Computed values

Nb5Si3 (I4/mcm) was studied in r2SCAN meta-GGA, where its mean energy for a set of vacant lattice sites equals 2.08 eV. FeAlSi (I4mm) was studied in r2SCAN meta-GGA, where its mean energy for a set of vacant lattice sites equals 0.62 eV. Nb2MnCo3 (P63/mmc) was studied in r2SCAN meta-GGA, where its mean energy for a set of vacant lattice sites equals 1.93 eV. Within r2SCAN meta-GGA, Zr2NiCu (P21/m) is found to have a mean energy for a set of vacant lattice sites of 1.67 eV. Ir4Zn3Si (I4/mmm) was studied in r2SCAN meta-GGA, where its mean energy for a set of vacant lattice sites equals 1.16 eV. Within DFT (PBEsol), CoNi3Ge4 (Pm) is found to have a mean energy for a set of vacant lattice sites of 1.62 eV. Within r2SCAN meta-GGA, Y5Zn2 (C2/c) is found to have a mean energy for a set of vacant lattice sites of 1.11 eV. Within DFT-LDA, ScWSi (P-62m) is found to have a mean energy for a set of vacant lattice sites of 2.42 eV.